DFT results

Formula & Space group & Case & Method & Remark & Result & measured \\
\hline
Ag4 Au3 In3 Ni2 & #156 & - & DFT (r2SCAN) & - & calculated density 11.66 g/cm^3; average nearest-neighbor distance ⟨d$_{NN}$⟩ 2.773 Å; unit-cell edge length a 3.034 Å; unit-cell edge length c 26.50 Å; ⟨d⟩ from the Ni site to its 12 NNs 2.824 Å & - \\
IrF2I2 & Cmmm & - & r²SCAN+rVV10 & - & calculated density 8.027 g/cm^3; average nearest-neighbor distance ⟨d$_{NN}$⟩ 2.243 Å; unit-cell edge length a 6.999 Å; unit-cell edge length b 7.388 Å; unit-cell edge length c 3.873 Å; ⟨d⟩ from the Ir site to its 2 NNs 1.986 Å & - \\
S1 Se1 Te2 Ti2 & #160 & - & r²SCAN+D3(BJ) & - & calculated density 5.346 g/cm^3; average nearest-neighbor distance ⟨d$_{NN}$⟩ 2.588 Å; unit-cell edge length a 3.571 Å; unit-cell edge length c 38.99 Å; ⟨d⟩ from the Ti site to its 6 NNs 2.642 Å & - \\
Cl6 Cs2 Cu1 Ir1 & #225 & - & hybrid DFT (HSE06) & - & calculated density 4.831 g/cm^3; average nearest-neighbor distance ⟨d$_{NN}$⟩ 2.643 Å; unit-cell edge length a 10.03 Å; ⟨d⟩ from the Cu site to its 6 NNs 2.630 Å & - \\
Gd1 Hf1 N2 & #166 & - & DFT (PBEsol) & - & calculated density 11.77 g/cm^3; average nearest-neighbor distance ⟨d$_{NN}$⟩ 2.297 Å; unit-cell edge length a 3.281 Å; unit-cell edge length c 16.50 Å; ⟨d⟩ from the Gd site to its 6 NNs 2.440 Å & - \\
MnGeO$_{3}$ (manganese metagermanate) & #155 & - & DFT (r2SCAN) & not the ground state & calculated density 5.646 g/cm^3; average nearest-neighbor distance ⟨d$_{NN}$⟩ 1.946 Å; unit-cell edge length a 5.166 Å; unit-cell edge length c 13.40 Å; ⟨d⟩ from the Mn site to its 6 NNs 2.185 Å & MnGeO3 (orthopyroxene, Pbca): density 4.777 g/cm³ (calculated from lattice constants, X-ray diffraction) \\
Ir6 Mo1 Nb1 & #187 & - & DFT (r2SCAN) & - & calculated density 19.00 g/cm^3; average nearest-neighbor distance ⟨d$_{NN}$⟩ 2.722 Å; unit-cell edge length a 5.533 Å; unit-cell edge length c 4.424 Å; ⟨d⟩ from the Mo site to its 12 NNs 2.746 Å & - \\
Ir2 Ni1 Ru5 & #166 & - & DFT (r2SCAN) & - & calculated density 14.23 g/cm^3; average nearest-neighbor distance ⟨d$_{NN}$⟩ 2.469 Å; unit-cell edge length a 4.251 Å; unit-cell edge length c 21.22 Å; ⟨d⟩ from the Ir site to its 3 NNs 2.464 Å & - \\
Al3 Ga1 O8 Zn2 & #8 & - & DFT (r2SCAN) & - & calculated density 4.886 g/cm^3; average nearest-neighbor distance ⟨d$_{NN}$⟩ 1.897 Å; unit-cell edge length a 17.08 Å; unit-cell edge length b 3.072 Å; unit-cell edge length c 5.332 Å; lattice angle β of the conventional cell 95.92 ° & - \\
Bi1 In1 Se2 & #166 & - & DFT (PBEsol) & - & calculated density 7.311 g/cm^3; average nearest-neighbor distance ⟨d$_{NN}$⟩ 2.992 Å; unit-cell edge length a 4.241 Å; unit-cell edge length c 21.07 Å; ⟨d⟩ from the Bi site to its 6 NNs 2.970 Å & - \\
anti-ReO3 copper nitride & - & +1.6% (110) biaxial strain & DFT (r2SCAN) & - & calculated density 6.168 g/cm^3; average nearest-neighbor distance ⟨d$_{NN}$⟩ 1.900 Å; min. Cu–1NN distance 1.893 Å; maximum first-shell bond length around copper 1.924 Å; strain perpendicular to the (110) plane -1.704 % & unstrained Cu3N (cubic, Pm-3m): density 6.12 g/cm³ (calculated (X-ray) density) \\
SbAl2NAs2 & Imm2 & - & DFT (r2SCAN) & - & calculated density 4.607 g/cm^3; average nearest-neighbor distance ⟨d$_{NN}$⟩ 2.256 Å; unit-cell edge length a 3.621 Å; unit-cell edge length b 4.148 Å; unit-cell edge length c 16.30 Å; first-shell ⟨d⟩ at the Al site 2.289 Å & - \\